[vdW-DF3-opt2] Al2Ga2NP3 in C2, monoclinic: formation enthalpy = -0.56 eV/atom
[HSEsol] MnCu8 in I4/mmm (remark: not the ground state): mean atomic volume = 12.0 Å3/atom
[r²SCAN] Hf4Mn in I4/m, on the lattice of Ta4Mn: average distance from each atom to its closest neighbor = 2.609 angstrom, mean bond length between the Hf site and its 14 nearest neighbours = 2.989 angstrom
[r2SCAN+rVV10] ZnAlGa2Fe8 in P-1, triclinic: calculated band gap Eg = 0.00 eV